First-principles data

- Hf4VC5 (I4/mmm), (001) surface, 11.2 Å film: PET-MAD-S 1.6 (machine-learned potential) surface energy 1.83 J m⁻²
- Ba2Pt2In (C2/c), (010)-oriented surface, 9.3 Å film: DFT-PBEsol surface energy 0.85 J m⁻²
- ErCo2Ge2 (I4/mmm), (100)-oriented surface, 7.8 Å film: MACE-MPA-0 (machine-learned potential) surface energy 1.71 J m⁻²
- Na2BaSiSe4 (I-42m), (100)-oriented surface, 11.1 Å film: PET-OMat-S+D3(BJ) (machine-learned potential) surface energy 0.44 J m⁻²
- MgCd2SSe2 (Imm2), (010)-oriented surface, 12.6 Å film: DFT-HSE06 surface energy 0.33 J m⁻²
- Nb2CuCS2 (P3m1), (11-20)-oriented surface, 10.0 Å film: SevenNet-0 (machine-learned potential) surface energy 0.94 J m⁻²
- BaTeS3 (Pnma), (001)-oriented surface, 16.5 Å film: DFT-HSE06 surface energy 0.24 J m⁻²
- TiTaCu (P4/nmm), (100)-oriented surface, 6.4 Å film: MACE-MPA-0 (machine-learned potential) surface energy 2.05 J m⁻²
- V2Al3 (P4/m), (100) surface, 9.0 Å film: r2SCAN+rVV10 surface energy 2.43 J m⁻²
- Ti4Co5Ag (P4/mmm), (110)-oriented surface, 6.3 Å film: DFT-PBEsol surface energy 2.11 J m⁻²
- In4AlSb5 (I-4m2), (100)-oriented surface, 4.6 Å film: DFT-HSE06 surface energy 0.37 J m⁻²
- Au2GaTe3 (Cc), (010)-oriented surface, 6.6 Å film: PET-OMAD-S (machine-learned potential) surface energy 0.26 J m⁻²
- BaPt2In (P6_3/mmc), (10-10)-oriented surface, 12.0 Å film: MACE-MPA-0 (machine-learned potential) surface energy 1.02 J m⁻²
- Ti5AlPb2 (I4/mcm), (101)-oriented surface, 11.6 Å film: SevenNet-l3i5 (machine-learned potential) surface energy 1.09 J m⁻²
- Ge2C (I-4m2), (100)-oriented surface, 3.5 Å film: DFT-r2SCAN surface energy 1.14 J m⁻²
- NiCu2Zn3 (P-3m1), (10-10)-oriented surface, 7.1 Å film: PET-OMat-S (machine-learned potential) surface energy 1.27 J m⁻²
- CsHgBrI2 (P2_1/m), (010)-oriented surface, 13.4 Å film: PET-OMAD-S (machine-learned potential) surface energy 0.05 J m⁻²
- D024 TiNi3, (0001)-oriented surface, 6.2 Å film: DFT-PBEsol surface energy 2.50 J m⁻²
- BaSr4Ca8 (C2/m), (100)-oriented surface, 12.6 Å film: DFT-PBEsol surface energy 0.53 J m⁻²
- Y5HfN6 (C2/m), (010)-oriented surface, 5.1 Å film: DFT-r2SCAN surface energy 2.48 J m⁻²
- PdAu2Sn2Sb2 (C2/m), (010) surface, 10.6 Å film: DFT-r2SCAN surface energy 0.72 J m⁻²
- Mn2ZrGe2 (I4/mmm), (100)-oriented surface, 3.8 Å film: DFT (LDA) (remark: doubtful: it includes the strain energy of another functional's geometry) surface energy 2.24 J m⁻²
- Cs2PbBrI3 (Immm), (100)-oriented surface, 8.8 Å film: DFT (LDA) (remark: doubtful: it includes the strain energy of another functional's geometry) surface energy 0.17 J m⁻²
- SnGeSSe (Pmmn), (100)-oriented surface, 8.0 Å film: DFT-PBEsol surface energy 0.25 J m⁻²
- Fe5Zn (Cmmm), (010)-oriented surface, 5.9 Å film: DFT-r2SCAN (remark: doubtful: it includes the strain energy of another functional's geometry) surface energy 2.66 J m⁻²
- V3W2Al (P4/mmm), (101) surface, 11.7 Å film: r2SCAN+D3(BJ) surface energy 3.70 J m⁻²
- Hf5Zn (P4/mmm), (110)-oriented surface, 6.7 Å film: HSE03 (remark: doubtful: it includes the strain energy of another functional's geometry) surface energy 1.76 J m⁻²
- AgCu3 (P4/mmm), (110)-oriented surface, 9.5 Å film: DFT-HSE06 (remark: doubtful: it includes the strain energy of another functional's geometry) surface energy 1.11 J m⁻²
- GaAlN2 (Pca2_1), (100)-oriented surface, 13.6 Å film: WC (remark: doubtful: it includes the strain energy of another functional's geometry) surface energy 2.14 J m⁻²
- GeSiO4 (P-42_1m), (001)-oriented surface, 16.7 Å film: r2SCAN+D3(BJ) (remark: doubtful: it includes the strain energy of another functional's geometry) surface energy 3.07 J m⁻²
- Na3LaCl6 (R-3), (10-10)-oriented surface, 8.1 Å film: DFT-r2SCAN (remark: doubtful: the cell, or its vacuum, may be too small for this result) surface energy 0.21 J m⁻²
- Ba2Cu2BiS5 (C2/m), (010)-oriented surface, 4.0 Å film: PET-MAD-S 1.6 (machine-learned potential) surface energy 0.45 J m⁻²